1. (2×1)-reconstructed Si(100) surface with each dimer atom capped by a single H, band of the bend of CH bonded to two C and Ru (mixed with the C-C stretch of CH bonded to two C and Ru; the 4th highest in wavenumber of 6 such; 2 modes per cell) at the reacting site after the step Si-H* + RuCp2 → Si-Ru(C5H5)* + CpH, cell covering 1.2 square nanometres: r2SCAN+rVV10 (remark: not checked against measurements; this method's intensities are noisy on Si and Ge, and weak ones by twofold or more; the product may have lower forms) infrared intensity (per cell, field normal to the surface) 2.5 km/mol
2. amorphous SiO<sub>2</sub> with 4.1 OH/nm², band of the O-H stretch of weakly hydrogen-bonded OH bonded to Si (one mode per cell) at the reacting site after the step O-H* + SiH2I2 → O-SiH2I* + HI, cell covering 1.5 square nanometres: rev-vdW-DF2 (remark: not checked against measurements; one small patch, and a learned potential made the glass; the product may have lower forms) infrared intensity (per cell, field normal to the surface) 10 km/mol